Crystal & Case & Theory & Remark & Result \\
\hline
Al(CH3)2Cl adsorbed on Cl-precovered (10.0 nm⁻²) Al-terminated Al3Ti(110) & 1.4 nm² cell & rev-vdW-DF2 & the surface itself rearranges; the layer rearranges into a lower form than its reference; an adsorbed state may be short-lived; may include a further rebuilding of the surface & net Bader charge on the adsorbate -0.80 e; work function change on adsorption -0.02 eV; highest harmonic wavenumber of the adsorbate 3062 cm-1 \\
CH3/RhAl(110) adsorption system (Al/Rh-terminated, 15.8 Al/nm² preadsorbed) & 1.01 nm² cell & rev-vdW-DF2 & the surface itself rearranges & net Bader charge on the adsorbate -0.71 e; work function change on adsorption 0.14 eV; highest harmonic wavenumber of the adsorbate 3010 cm-1 \\
Sc(acac)3 adsorbed on Al/Sc-terminated Al3Sc(111) precovered with 15.3 Al per nm² & 2.03 nm² cell, acac: acetylacetonate & rev-vdW-DF2 & the surface itself rearranges; an adsorbed state may be short-lived & net Bader charge on the adsorbate -1.89 e; work function change on adsorption -1.04 eV; highest harmonic wavenumber of the adsorbate 3114 cm-1 \\
AlH(dmap) adsorbed on Al-terminated NiAl(100) & dmap: 1-dimethylamino-2-propoxide & rev-vdW-DF2 & - & net Bader charge on the adsorbate -0.75 e; work function change on adsorption (one adsorbate per 1.0 nm²) -1.76 eV; highest harmonic wavenumber of the adsorbate 3035 cm-1 \\
CH3 adsorbed on Al-terminated γ-TiAl(110) precovered with 15.3 Al per nm² & 1.37 nm² cell & rev-vdW-DF2 & - & net Bader charge on the adsorbate -0.71 e; work function change on adsorption 0.01 eV; highest harmonic wavenumber of the adsorbate 3010 cm-1 \\
adsorbed HCO on Ir(211) bearing 1.6 preadsorbed 1,1,1,5,5,5-hexafluoroacetylacetonate (hfac) groups per nm² & 1.82 nm² cell, hfac: hexafluoroacetylacetonate & rev-vdW-DF2 & - & net Bader charge on the adsorbate -0.26 e; work function change on adsorption -0.07 eV; highest harmonic wavenumber of the adsorbate 2903 cm-1 \\
adsorbed CHF3 on the clean p(2×2)-reconstructed Si0.5Ge0.5(100) surface with buckled dimers & coverage 0.82 per nm², intact & r²SCAN+rVV10 & one random arrangement of the alloy & net Bader charge on the adsorbate -0.04 e; vacuum level shift on adsorption -0.20 eV \\
MoOF4 adsorbed on B-precovered Mo(110) with 23.2 B atoms per nm² & 1.12 nm² cell & rev-vdW-DF2 & - & net Bader charge on the adsorbate -0.62 e; work function change on adsorption 0.13 eV \\
Rh(100) with adsorbed RhO(CH2CHCH2) & - & rev-vdW-DF2 & - & net Bader charge on the adsorbate -0.71 e; work function change on adsorption (one adsorbate per 1.16 nm²) -0.59 eV; highest harmonic wavenumber of the adsorbate 3023 cm-1 \\
W(NtBu)2(NMe2)2 adsorbed on α-cristobalite SiO2(101) with 4.9 F per nm² & coverage 0.61 per nm², intact & r²SCAN+rVV10 & - & net Bader charge on the adsorbate 0.05 e; vacuum level shift on adsorption -0.08 eV \\
NH/CoAl(110) adsorption system (Al/Co-terminated, 14.3 Al/nm² preadsorbed) & 0.91 nm² cell & rev-vdW-DF2 & - & net Bader charge on the adsorbate -1.68 e; work function change on adsorption -0.28 eV; highest harmonic wavenumber of the adsorbate 3371 cm-1 \\
SiClN(C(CH3)(NCH3))(CH3) adsorbed on Co/Si-terminated CoSi2(110) & - & rev-vdW-DF2 & - & net Bader charge on the adsorbate -1.02 e; work function change on adsorption (one adsorbate per 1.21 nm²) -0.58 eV; highest harmonic wavenumber of the adsorbate 3034 cm-1 \\
SiH2Cl2 adsorbate on the Si-terminated (011) surface of IrSi (axis setting b < a < c) precovered with 7.6 Si atoms per nm² & 1.57 nm² cell & rev-vdW-DF2 & - & net Bader charge on the adsorbate -0.06 e; work function change on adsorption 0.06 eV; highest harmonic wavenumber of the adsorbate 2211 cm-1 \\
atomic O adsorbed on Ru(0001) precovered with 2.9 CH2CHCH2 per nm² & 1.02 nm² cell & rev-vdW-DF2 & - & net Bader charge on the adsorbate -0.89 e; work function change on adsorption 0.16 eV; highest harmonic wavenumber of the adsorbate 452 cm-1 \\
Al-terminated RuAl(100) with 14.9 H per nm² preadsorbed plus a further adsorbed H atom & 1.07 nm² cell & rev-vdW-DF2 & - & net Bader charge on the adsorbate -0.43 e; work function change on adsorption -0.07 eV; highest harmonic wavenumber of the adsorbate 1688 cm-1 \\
atomic N adsorbed on β-Si3N4(0001) with 6.0 Si-H and 6.0 NH per nm² & coverage 0.67 per nm² & r²SCAN+rVV10 & at best metastable, as a reacted form is lower in r2SCAN+rVV10; a bond of the surface opens & net Bader charge on the adsorbate -1.01 e; vacuum level shift on adsorption -0.04 eV; magnitude of the adsorbate's Hirshfeld spin moment 0.49 μB \\
atomic O adsorbed on Si-terminated NiSi2(111) precovered with 7.8 CO per nm² & 1.15 nm² cell & rev-vdW-DF2 & the surface itself rearranges; an adsorbed state may be short-lived; the layer has a lower arrangement that the search missed; the layer is metastable & net Bader charge on the adsorbate -1.60 e; work function change on adsorption -0.08 eV; highest harmonic wavenumber of the adsorbate 579 cm-1 \\
atomic H adsorbed on Al-terminated θ-CuAl2(001) precovered with 3.8 (Cp) per nm² & 1.83 nm² cell & rev-vdW-DF2 & the surface itself rearranges; the search may have missed a lower arrangement of the layer & net Bader charge on the adsorbate -0.83 e; work function change on adsorption 0.04 eV; highest harmonic wavenumber of the adsorbate 1681 cm-1 \\
aniline adsorbed on Ge(100)-(2×1), with one SH and one H on each dimer, and every SH on the same side of the row & coverage 0.78 per nm², intact & r²SCAN+rVV10 & - & net Bader charge on the adsorbate 0.01 e; vacuum level shift on adsorption -0.10 eV \\
octafluorocyclobutane adsorbed on amorphous HfO2 with 6.7 F per nm² & coverage 0.84 per nm², intact & r²SCAN+rVV10 & one small patch, and a learned potential made the glass; the surface is metastable, as it has a lower form & net Bader charge on the adsorbate -0.03 e; vacuum level shift on adsorption -0.37 eV \\
SiH(NMe2)3 adsorbed on bare wurtzite ZnO(10-10) & coverage 0.75 per nm², intact & r²SCAN+rVV10 & partly dissociated, with a bond stretched by over 18%; at best metastable, as a reacted form is lower in r2SCAN+rVV10 & net Bader charge on the adsorbate 0.33 e; vacuum level shift on adsorption -0.67 eV \\
EtNH2 adsorbed on Si(111), with one H on each top Si atom & coverage 0.87 per nm², intact & r²SCAN+rVV10 & - & net Bader charge on the adsorbate -0.01 e; vacuum level shift on adsorption 0.30 eV \\
CH2CH adsorbate on the Si termination of HfSi(210) (axis convention b < c < a) & - & rev-vdW-DF2 & - & net Bader charge on the adsorbate -1.35 e; work function change on adsorption (one adsorbate per 1.07 nm²) -0.03 eV; highest harmonic wavenumber of the adsorbate 3060 cm-1 \\
CO2 on clean Ta(110) & coverage 0.81 per nm², intact & r²SCAN+rVV10 & at best metastable, as a reacted form is lower in r2SCAN+rVV10 & net Bader charge on the adsorbate -1.86 e; work function change on adsorption -0.02 eV \\